{"compound": "diamond(100)-(2×1), with one H on each dimer atom, after replacing 7.9 H per nm² by Br", "system": "removal of one surface atom as CBr2(g), lateral cell area of 1.01 nm²", "method": "HSE06//r²SCAN+rVV10", "remark": "not checked against measurements; an upper bound", "minimum removal energy over the sites sampled, any ligands coming from the surface [eV]": 8.17}
{"compound": "initially bare ZrN(100), after adsorbing 7.2 F per nm²", "system": "removal of one surface atom as ZrF(g), 0.84 nm² cell", "method": "RPBE//r²SCAN+rVV10", "remark": "not checked against measurements; an upper bound", "minimum removal energy over the sites sampled, any ligands coming from the surface [eV]": 6.61}
{"compound": "Br-substituted α-Al2O3(1-102) (initially bare, 6.6 O replaced per nm², 2 Br per replaced O)", "system": "removal of one surface atom as AlBr3(g), lateral cell area of 1.22 nm²", "method": "rev-vdW-DF2//r²SCAN+rVV10", "remark": "not checked against measurements; a rebuilt layer, which a real surface needn't reach; an upper bound", "minimum removal energy over the sites sampled, any ligands coming from the surface [eV]": 1.06}
{"compound": "initially bare MgO(100), after replacing 5.7 O per nm² by 2 Br each", "system": "removal of one surface atom as MgBr2(g), 1.41 nm² cell", "method": "HSE06//r²SCAN+rVV10", "remark": "not checked against measurements; a rebuilt layer, which a real surface needn't reach; an upper bound", "minimum removal energy over the sites sampled, any ligands coming from the surface [eV]": 2.07}
{"compound": "O-adsorbed Ag(100) (θ = 6.0 O/nm², initially adsorbate-free surface)", "system": "removal of one surface atom as AgO(g), lateral cell area of 1.33 nm²", "method": "r²SCAN+rVV10", "remark": "not checked against measurements; an upper bound", "minimum removal energy over the sites sampled, any ligands coming from the surface [eV]": 4.60}
{"compound": "H-covered GaAs(110) at a coverage of 13.3 H atoms/nm², starting from the clean surface", "system": "removal of one surface atom as GaH2(g), lateral cell area of 1.35 nm²", "method": "RPBE//r²SCAN+rVV10", "remark": "not checked against measurements; a rebuilt layer, which a real surface needn't reach; an upper bound", "minimum removal energy over the sites sampled, any ligands coming from the surface [eV]": 2.81}
{"compound": "partially F-substituted Ge(100)-(2×1):H (one H per dimer atom, 1.6 H nm⁻² exchanged for F)", "system": "removal of one surface atom as GeF2(g), lateral cell area of 1.28 nm²", "method": "RPBE//r²SCAN+rVV10", "remark": "not checked against measurements; an upper bound", "minimum removal energy over the sites sampled, any ligands coming from the surface [eV]": 2.76}
{"compound": "F-adsorbed W(100) (θ = 7.5 F/nm², initially adsorbate-free surface)", "system": "removal of one surface atom as WF4(g), lateral cell area of 0.80 nm²", "method": "r²SCAN+rVV10", "remark": "not checked against measurements; an upper bound; r2SCAN+rVV10's magnetism here may be an artefact", "minimum removal energy over the sites sampled, any ligands coming from the surface [eV]": 8.37}
{"compound": "Si(111):OH (1 ML OH on the top Si atoms) after substitution of 0.9 OH nm⁻² by F", "system": "removal of one surface atom as SiF(g), lateral cell area of 1.15 nm²", "method": "rev-vdW-DF2//r²SCAN+rVV10", "remark": "not checked against measurements; an upper bound", "minimum removal energy over the sites sampled, any ligands coming from the surface [eV]": 5.56}
{"compound": "Si–Co–Si-terminated CoSi2(111) dosed from the pristine state to 8.2 adsorbed S per nm²", "system": "removal of one surface atom as Co(g), lateral cell area of 1.10 nm²", "method": "r²SCAN+rVV10", "remark": "not checked against measurements; a rebuilt layer, which a real surface needn't reach; an upper bound", "minimum removal energy over the sites sampled, any ligands coming from the surface [eV]": 5.99}
{"compound": "7.5 S/nm² adsorbed on the initially bare 4H-SiC (11-20) surface", "system": "removal of one surface atom as Si(g), lateral cell area of 1.07 nm²", "method": "r²SCAN+rVV10", "remark": "not checked against measurements; an upper bound", "minimum removal energy over the sites sampled, any ligands coming from the surface [eV]": 8.15}
{"compound": "Br-adsorbed Rh(100) (θ = 7.0 Br/nm², initially adsorbate-free surface)", "system": "removal of one surface atom as Rh(g), lateral cell area of 1.15 nm²", "method": "rev-vdW-DF2//r²SCAN+rVV10", "remark": "not checked against measurements; an upper bound; its electronic state is in doubt; r2SCAN+rVV10's magnetism here may be an artefact", "minimum removal energy over the sites sampled, any ligands coming from the surface [eV]": 6.13}